{"compound": "Ag6Ba2Ca", "space_group": "P6/mmm, hexagonal", "method": "DFT (r2SCAN)", "unscreened free-electron (Drude) plasma energy [eV]": 4.07, "minimum principal-axis bare plasma energy ħω_p,min [eV]": 3.42, "lowest bulk plasmon energy [eV]": 8.05, "LSPR quality factor −ε′/ε″ (λ = 633 nm)": 0.68, "solar absorptance α_s (opaque) [%]": 39, "visible light transmittance of a 10 nm film [%]": 41}
{"compound": "AlGePt", "space_group": "F-43m, cubic", "method": "DFT (r2SCAN)", "L*": 70, "redness (a*)": 6, "b* value": 5, "CIELAB chroma C*": 8}
{"compound": "Zr5GaSi3", "space_group": "P63/mcm", "method": "DFT (r2SCAN)", "reflectivity at 450 nm [%]": 46, "reflectivity at 550 nm [%]": 51, "reflectivity at 633 nm [%]": 51, "reflectivity at 650 nm [%]": 52}
{"compound": "CdCl6In2Mn", "space_group": "R-3, rhombohedral", "method": "r²SCAN+U+rVV10", "V_zz(In) [×10²¹ V/m²]": 2.26, "In quadrupolar asymmetry parameter η_Q": 0.01, "abs(C_Q) for In [MHz]": 42.2, "highest ν_NQR(In) [MHz]": 7.03, "V_zz(Cl) [×10²¹ V/m²]": 9.32, "Cl quadrupolar asymmetry parameter η_Q": 0.09}
{"compound": "NpRbSnTe3", "space_group": "P21/m, monoclinic", "method": "hybrid DFT (HSE06)", "calculated E_gap [eV]": 1.15}
{"compound": "Pt2Cm2O7", "space_group": "Fd-3m", "method": "DFT (r2SCAN)", "nearest-neighbour Pt–O distance [Å]": 2.04, "Cm–O nearest-neighbor distance [Å]": 2.25}
{"compound": "S2SeSiTl2", "space_group": "P-1, triclinic", "method": "r²SCAN+rVV10", "elastic modulus c44 [GPa]": 13.5, "elastic modulus c55 [GPa]": 8.9, "elastic modulus c66 [GPa]": 4.1, "elastic modulus c14 [GPa]": -1.4, "elastic modulus c15 [GPa]": 1.9, "elastic modulus c16 [GPa]": 0.5}
{"compound": "AlRu2Si", "space_group": "P4/mmm, tetragonal", "system": "99Ru Mössbauer resonance", "method": "DFT (r2SCAN)", "δ(Ru) relative to metallic Ru [mm/s]": -0.42, "eQV_zz(Ru) [mm/s]": -0.16, "V_zz(Ru) [×10²¹ V/m²]": -2.10, "Ru quadrupolar asymmetry parameter η_Q": 0.17}
{"compound": "Ag15Ca2Sr2", "space_group": "R-3m, rhombohedral", "method": "DFT (r2SCAN)", "real relative permittivity (n² − k²) at 633 nm": -13, "absorptive part ε_2 of the complex permittivity for 633 nm light": 6.4}
{"compound": "Pd4InAl3", "space_group": "R3", "method": "DFT (r2SCAN)", "plasma energy [eV]": 4.42, "v_F,rms [×10⁵ m/s]": 6.50, "ρ_0λ product [×10⁻¹⁶ Ω m²]": 17.2}
{"compound": "AgAl2CuTe4", "space_group": "I-42m, tetragonal", "method": "r²SCAN+rVV10", "electron effective mass m* [m_e]": 0.17}
{"compound": "AsAu7Ba2", "space_group": "P-4m2, tetragonal", "method": "DFT (r2SCAN)", "mean atoms-in-molecules (AIM) charge on Ba [e]": 1.43, "mean atoms-in-molecules (AIM) charge on Au [e]": -0.39, "mean atoms-in-molecules (AIM) charge on As [e]": -0.17}
{"compound": "MgRh3Sc2", "space_group": "P-3m1, trigonal", "method": "DFT (r2SCAN)", "spectral width of the indefinite-permittivity range [eV]": 0.00, "interband ε_2 averaged over 800–2500 nm": 41}
{"compound": "K2P2Sn", "space_group": "Ibam, orthorhombic", "method": "r²SCAN+rVV10 shifted to the HSE06 gap", "long-wavelength refractive index": 2.41, "optical dielectric constant": 5.80, "refractive index at a wavelength of 589 nm": 2.66, "optical birefringence (λ → ∞)": 0.301, "double refraction for 589 nm light": 0.369, "direct absorption onset at α = 1 μm⁻¹ [eV]": 2.49}
{"compound": "CdCl6Rb2Sn", "space_group": "R-3, rhombohedral", "method": "r²SCAN+rVV10 shifted to the HSE06 gap", "direct absorption onset at α = 1 μm⁻¹ [eV]": 3.61, "calculated absorption onset relative to the band gap [eV]": 0.65, "direct absorption onset at α = 10 μm⁻¹ [eV]": 3.61, "optical absorption coefficient for vertical transitions at a wavelength of 589 nm [per μm]": 0.00, "ideal solar cell efficiency η (thickness L = 0.5 μm, direct absorption) [%]": 0.7}
{"compound": "B10CaH4Li4O20", "space_group": "Pnc2, orthorhombic", "method": "DFT (r2SCAN)", "B/G ratio": 1.59, "longitudinal wave speed c_L [km/s]": 7.12, "S-wave velocity V_S [km/s]": 4.16, "average sound velocity [km/s]": 4.62, "Debye temperature (Θ_D) [K]": 668, "minimum phonon thermal conductivity [W/m·K]": 2.0}